Computed values

N12 gives AgCdSeF (P4/nmm) a volume of 17.3 Å³/atom.

HSE06 predicts that Ni4SnSiO8 (F-43m) has a volume of 10.2 Å³/atom.

vdW-DF2 predicts that Si₇C (Pmm2) (-2.4% uniaxial deformation along [100]) has a volume of 18.0 Å³/atom.

MACE-MPA-0 (machine-learned potential) gives D022 VAl₃ (ε_biax = +0.5% in the (110) plane) a volume of 14.4 Å³/atom.

SevenNet-0 (machine-learned potential) predicts that WInO₄ (P2₁/c) has a volume of 12.7 Å³/atom.

r²SCAN gives Rb2AuCl (P4/mmm) a volume of 32.4 Å³/atom.

vdW-DF2 gives CuCdI₃ (C2/m) a volume of 37.7 Å³/atom.

r²SCAN gives BaMg2P2O8 (R-3) a volume of 12.1 Å³/atom.

r²SCAN+D3(BJ)-ATM predicts that MgCd₅S₂Te₄ (P3m1) (at 6 gigapascals) has a volume of 28.0 Å³/atom.

r²SCAN predicts that Ta₃Ti₂CN₄ (P3m1) has a volume of 10.6 Å³/atom.

LDA gives MgTlF₃ (Pm3̄m) (at 8 gigapascals) a volume of 11.9 Å³/atom.

AM05 predicts that Ta₂V₂GeSi (P4mm) has a volume of 14.6 Å³/atom.

LDA gives Zn₂GaAl (C2/m) a volume of 14.9 Å³/atom.

r²SCAN predicts that MnRhCoSi (F4̄3m) has a volume of 12.2 Å³/atom.

PBEsol predicts that InGaAl₂Sb₃As (Cm) has a volume of 22.9 Å³/atom.

r²SCAN+D4 predicts that Na3TeF (Pm-3m) (at 6 GPa) has a volume of 17.7 Å³/atom.

MACE-MPA-0 (machine-learned potential) predicts that NaGaSiO₄ (I4̄) has a volume of 14.2 Å³/atom.

r²SCAN+D3(BJ) gives ScYO₃ (P2₁/m) a volume of 13.7 Å³/atom.

r²SCAN predicts that Ni₂AuSi (P4/mmm) has a volume of 12.4 Å³/atom.

PBEsol gives CaPdAlSi₂ (I4̄m2) a volume of 17.2 Å³/atom.

OFR2 gives BSb (R3̄m) a volume of 18.4 Å³/atom.

HSE12 predicts that Ag₃Cd (Pm3̄m) has a volume of 18.3 Å³/atom.

PET-OMat-S (machine-learned potential) gives Mg₂CdN₂ (I4/mmm) a volume of 13.3 Å³/atom.

PBEsol gives Lu₂Ir₃Ga (R3̄m) a volume of 17.0 Å³/atom.